Computed values

CF₄ on an a-InGaZnO₄ surface with an OH density of 6.9 nm⁻², adsorbed as the whole molecule, 0.86 per square nanometre; r²SCAN+rVV10 (remark: one small patch, and a learned potential made the glass; the surface is metastable, as it has a lower form); minimum nonbonded F(ads)···Ga(surf) distance: 2.83 Å; largest Δr(C–F) upon adsorption: -0.011 Å